Computed values

Q: What does DFT-r2SCAN give for neutral aluminum on the lanthanum site (next to 4 Ag, 1 Al and 9 La) in La₄AgAl (space group P4/mmm) (vs. pure elements, 24 atoms/cell)?
A: The defect formation energy is -0.18 eV.

Task: estimate the DFT-r2SCAN result for La₂ScIr₄Sb₃ (space group C222).
Answer: lattice constant a 6.139 Å, lattice constant b 6.140 Å and lattice constant c 11.42 Å

Task: estimate the DFT-HSE06 result for the (100) surface plane of BaAg₂Sn₂ (space group I4/mmm) (film 7.2 angstroms in thickness).
Answer: density of states within about 0.2 eV of the Fermi level 0.493 states/eV per atom

Task: estimate the DFT-HSE06 result for Zr₂N₂O (space group I4/mmm).
Answer: volume 17.6 Å³/atom

Task: estimate the DFT-HSE06 result for the (100) surface plane of Cs₂MgCl₄ (space group I4/mmm) (film 12.6 angstroms in thickness).
Answer: theoretical smallest direct gap 5.610 eV

Q: What does N12-SX give for Cs₂RbKCd₄P₄ (space group C2/m)?
A: The theoretical band gap is 1.06 eV.

Q: What does r2SCAN+rVV10 give for MgPbBr₄ (space group P2/m)?
A: The theoretical band gap is 3.28 eV.

Q: What does DFT-PBEsol give for a neutral vacancy on the vanadium sublattice in V₂Ni₁₃ (space group P1̄) (Ni-rich case, periodic cell with 30 atoms)?
A: The defect formation energy is 2.01 eV.